Calculated properties

* LiAgCl₃ [R3c]: PET-MAD-S 1.6 (machine-learned potential) (remark: without LO-TO splitting) highest zone-center phonon frequency 248 cm⁻¹